Computed values

Task: estimate the r²SCAN+rVV10 result for C15H11ClN4 [P-1, #2].
Answer: density-of-states mass of conduction electrons 6.9 mₑ, 300 K effective density of conduction-band states N_C 4.5e+20 per cm³, energy distance from the lowest conduction band to the next 0.00 eV, m_h* 2.4 mₑ, DOS effective mass m*_DOS (holes) 7.1 mₑ and effective density of states at the valence band edge at 300 K 4.7e+20 per cm³

Task: estimate the r²SCAN+rVV10 result for SrSHBr [P63mc, #186].
Answer: density-of-states mass of conduction electrons 1.3 mₑ, 300 K effective density of conduction-band states N_C 3.9e+19 per cm³, energy distance from the lowest conduction band to the next 0.87 eV, m_h* 2.2 mₑ, DOS effective mass m*_DOS (holes) 7.6 mₑ and effective density of states at the valence band edge at 300 K 5.2e+20 per cm³

Q: What does r²SCAN+rVV10 give for Na2TlPuI6 [R3]?
A: The density-of-states mass of conduction electrons is 12 mₑ, the 300 K effective density of conduction-band states N_C is 1.1e+21 per cm³, the energy difference from the first conduction band to the next with the same spin is 0.00 eV, the absolute energy difference between the majority- and minority-spin conduction band edges is 1.72 eV, the DOS effective mass m*_DOS (holes) is 19 mₑ and the effective density of states at the valence band edge at 300 K is 2.1e+21 per cm³.

Q: What does r²SCAN give for Cr2AgKO7 [Pnma, #62]?
A: The density-of-states mass of conduction electrons is 10 mₑ, the 300 K effective density of conduction-band states N_C is 8.4e+20 per cm³, the energy distance from the lowest conduction band to the next is 0.00 eV, the m_h* is 1.5 mₑ, the DOS effective mass m*_DOS (holes) is 7.5 mₑ and the effective density of states at the valence band edge at 300 K is 5.2e+20 per cm³.

Q: What does r²SCAN+rVV10 give for C16H12O10 [P-1]?
A: The density-of-states mass of conduction electrons is 11 mₑ, the 300 K effective density of conduction-band states N_C is 8.8e+20 per cm³, the energy distance from the lowest conduction band to the next is 0.01 eV, the m_h* is 6.9 mₑ, the DOS effective mass m*_DOS (holes) is 5.9 mₑ and the effective density of states at the valence band edge at 300 K is 3.6e+20 per cm³.

Q: What does r²SCAN give for palmierite-type V2Sr3O8?
A: The density-of-states mass of conduction electrons is 5.1 mₑ, the 300 K effective density of conduction-band states N_C is 2.9e+20 per cm³, the energy distance from the lowest conduction band to the next is 0.23 eV, the m_h* is 3.0 mₑ, the DOS effective mass m*_DOS (holes) is 8.8 mₑ and the effective density of states at the valence band edge at 300 K is 6.6e+20 per cm³.

Task: estimate the r²SCAN result for Cs2NaNpF6 [Fm-3m].
Answer: density-of-states mass of conduction electrons 42 mₑ, 300 K effective density of conduction-band states N_C 6.7e+21 per cm³, energy difference from the first conduction band to the next with the same spin 0.00 eV, absolute energy difference between the majority- and minority-spin conduction band edges 0.21 eV, DOS effective mass m*_DOS (holes) 34 mₑ and effective density of states at the valence band edge at 300 K 5e+21 per cm³

Task: estimate the r²SCAN+rVV10 result for UO2(O2)·4H2O [C2/c, #15].
Answer: density-of-states mass of conduction electrons 22 mₑ, 300 K effective density of conduction-band states N_C 2.7e+21 per cm³, energy distance from the lowest conduction band to the next 0.00 eV, m_h* 24 mₑ, DOS effective mass m*_DOS (holes) 21 mₑ and effective density of states at the valence band edge at 300 K 2.5e+21 per cm³

Q: What does r²SCAN+rVV10 give for GaIn2As3 [I-4m2, #119]?
A: The density-of-states mass of conduction electrons is 0.024 mₑ, the 300 K effective density of conduction-band states N_C is 9.3e+16 per cm³, the energy distance from the lowest conduction band to the next is 1.55 eV, the m_h* is 0.35 mₑ, the DOS effective mass m*_DOS (holes) is 0.81 mₑ and the effective density of states at the valence band edge at 300 K is 1.8e+19 per cm³.

Task: estimate the r²SCAN result for GaTlCs2F6 [Fm-3m, #225].
Answer: density-of-states mass of conduction electrons 4.9 mₑ, 300 K effective density of conduction-band states N_C 2.7e+20 per cm³, energy distance from the lowest conduction band to the next 0.51 eV, m_h* 1.5 mₑ, DOS effective mass m*_DOS (holes) 3.9 mₑ and effective density of states at the valence band edge at 300 K 1.9e+20 per cm³

Task: estimate the r²SCAN result for PaTl2RbF8 [I-4m2, #119].
Answer: density-of-states mass of conduction electrons 44 mₑ, 300 K effective density of conduction-band states N_C 7.4e+21 per cm³, energy distance from the lowest conduction band to the next 0.00 eV, m_h* 3.9 mₑ, DOS effective mass m*_DOS (holes) 9.4 mₑ and effective density of states at the valence band edge at 300 K 7.2e+20 per cm³

Task: estimate the r²SCAN+rVV10 result for In2BeBr4 [P21/m, #11].
Answer: density-of-states mass of conduction electrons 0.74 mₑ, 300 K effective density of conduction-band states N_C 1.6e+19 per cm³, energy distance from the lowest conduction band to the next 0.14 eV, m_h* 1.3 mₑ, DOS effective mass m*_DOS (holes) 2.8 mₑ and effective density of states at the valence band edge at 300 K 1.2e+20 per cm³